Calculations on O⁻ formation from gaseous Mo(O)H by electron-induced ion-pair dissociation, leaving MoH⁺ with CCSD(T)//ωB97X-D3(BJ) (remark: not checked against measurements; some of this molecule's thresholds have a large triples correction) yield a thermodynamic threshold energy at 0 K of 12.24 eV.
With r2SCAN-D4//ωB97X-D3(BJ), we obtain for electron-impact ion-pair formation from gas-phase SiCl2(OSiH3) yielding SiCl2⁻ and rearranged SiH3O⁺ (remark: not checked against measurements) a thermodynamic threshold energy at 0 K of 8.94 eV.
Calculations on the gas-phase dissociative electron attachment e⁻ + ZnEtPh → ZnPh + C2H5⁻ with PBE0-D3(BJ)//ωB97X-D3(BJ) (remark: not checked against measurements) yield a thermodynamic threshold energy at 0 K of 3.13 eV.
With r2SCAN-D4//ωB97X-D3(BJ), we obtain for electron-attachment-induced OH loss from gas-phase HfCl(OH)3 giving HfCl(OH)2⁻ (remark: not checked against measurements) a thermodynamic threshold energy at 0 K of 4.94 eV.
Calculations on the gas-phase dissociative ionization e⁻ + Mg(NH2)(NEt2) → Mg(NEt2)⁺ (rearranged) + NH2 + 2 e⁻ with r2SCAN-D4//ωB97X-D3(BJ) (remark: not checked against measurements) yield a thermodynamic threshold energy at 0 K of 10.00 eV.
Calculations on the gas-phase dissociative ionization e⁻ + ZrOI → ZrO + I⁺ + 2 e⁻ with ωB97M-V//ωB97X-D3(BJ) (remark: not checked against measurements; includes a large, rough spin-orbit shift; a ground state's spin is unsure; spin-contaminated) yield a thermodynamic threshold energy at 0 K of 13.63 eV.
With B2GP-PLYP-D3(BJ)//ωB97X-D3(BJ), we obtain for Cl⁻ formation from gaseous SbCl3(NH3) by electron-induced ion-pair dissociation, leaving SbCl2(NH3)⁺ (remark: not checked against measurements) a thermodynamic threshold energy at 0 K of 6.39 eV.
Calculations on the loss of O⁻ from TeOCl2 on gas-phase electron attachment to leave neutral TeCl2 with PBE0-D3(BJ)//ωB97X-D3(BJ) (remark: not checked against measurements) yield a thermodynamic threshold energy at 0 K of 2.25 eV.
Calculations on the gas-phase reaction e + MoH(CO)2 → Mo(CO)2 + H⁺ + 2e with ωB97M-V//ωB97X-D3(BJ) (remark: not checked against measurements; a ground state's spin is unsure) yield a thermodynamic threshold energy at 0 K of 16.30 eV.
With B2GP-PLYP-D3(BJ)//ωB97X-D3(BJ), we obtain for the gas-phase dissociative electron attachment e⁻ + Zr(MeCp) → Zr + MeCp⁻ (remark: not checked against measurements; a ground state's spin is unsure; an electronic state is unsure; an atom's spin-orbit lowering may be too small) a thermodynamic threshold energy at 0 K of 2.25 eV.
Calculations on the gas-phase dissociative ionization e⁻ + SiHMe2Cl → SiMe2Cl⁺ + H + 2 e⁻ with ωB97M-V//ωB97X-D3(BJ) (remark: not checked against measurements) yield a thermodynamic threshold energy at 0 K of 10.58 eV.
With r2SCAN-D4//ωB97X-D3(BJ), we obtain for the gas-phase dissociative electron attachment e⁻ + Ru(allyl)Cl(CO) → RuCl(CO) + allyl⁻ (remark: not checked against measurements; a ground state's spin is unsure) a thermodynamic threshold energy at 0 K of 3.00 eV.
Calculations on the gas-phase dissociative ionization e⁻ + MoO2(NEtMe) → MoO(NEtMe)⁺ + O + 2 e⁻ with ωB97M-V//ωB97X-D3(BJ) (remark: not checked against measurements) yield a thermodynamic threshold energy at 0 K of 13.53 eV.
Calculations on the gas-phase dissociative ionization e⁻ + PH2(OtBu) → PH2 + OtBu⁺ (rearranged) + 2 e⁻ with ωB97M-V//ωB97X-D3(BJ) (remark: not checked against measurements) yield a thermodynamic threshold energy at 0 K of 9.21 eV.
With CCSD(T)//ωB97X-D3(BJ), we obtain for the gas-phase dissociative electron attachment e⁻ + SnMe(OMe) → SnMe + OCH3⁻ (remark: not checked against measurements) a thermodynamic threshold energy at 0 K of 1.91 eV.
With r2SCAN-D4//ωB97X-D3(BJ), we obtain for the loss of H⁻ from CH3 on gas-phase electron attachment to leave neutral CH2 (remark: not checked against measurements) a thermodynamic threshold energy at 0 K of 3.94 eV.
Calculations on gas-phase negative ion formation via e⁻ + InH2(OH) → InH(OH)⁻ + H with B2GP-PLYP-D3(BJ)//ωB97X-D3(BJ) (remark: not checked against measurements) yield a thermodynamic threshold energy at 0 K of 1.14 eV.
With ωB97M-V//ωB97X-D3(BJ), we obtain for the gas-phase dissociative ionization e⁻ + MoF2Cl4 → MoF2Cl3 + Cl⁺ + 2 e⁻ (remark: not checked against measurements; far from the other functionals) a thermodynamic threshold energy at 0 K of 14.14 eV.
With B2GP-PLYP-D3(BJ)//ωB97X-D3(BJ), we obtain for the ionizing electron–Ru(C2H4)(CO)2 collision producing Ru(C2H4)(CO) + CO⁺ + 2e in the gas phase (remark: not checked against measurements; a ground state's spin is unsure) a thermodynamic threshold energy at 0 K of 16.04 eV.
Calculations on the gas-phase dissociative ionization e⁻ + CoMe(CO) → Co(CO) + CH3⁺ + 2 e⁻ with ωB97M-V//ωB97X-D3(BJ) (remark: not checked against measurements; spin-contaminated) yield a thermodynamic threshold energy at 0 K of 12.54 eV.
Calculations on the gas-phase dissociative ionization e⁻ + AlCl3(py) → AlCl3⁺ + pyridine + 2 e⁻ (py: pyridine) with r2SCAN-D4//ωB97X-D3(BJ) (remark: not checked against measurements) yield a thermodynamic threshold energy at 0 K of 12.89 eV.
With B2GP-PLYP-D3(BJ)//ωB97X-D3(BJ), we obtain for the electron-impact fragmentation of H2SO4 gas into the anion HOSO3⁻ and the atomic cation H⁺ (parent molecule: sulfuric acid) (remark: not checked against measurements) a thermodynamic threshold energy at 0 K of 13.40 eV.
Calculations on the loss of Cl⁻ from HfFCl3 on gas-phase electron attachment to leave neutral HfFCl2 with CCSD(T)//ωB97X-D3(BJ) (remark: not checked against measurements) yield a thermodynamic threshold energy at 0 K of 1.70 eV.
Calculations on the gas-phase ion-pair formation e⁻ + Sn(NMe2)4 → Sn(NMe2)3⁺ + NMe2⁻ + e⁻ with B2GP-PLYP-D3(BJ)//ωB97X-D3(BJ) (remark: not checked against measurements) yield a thermodynamic threshold energy at 0 K of 8.16 eV.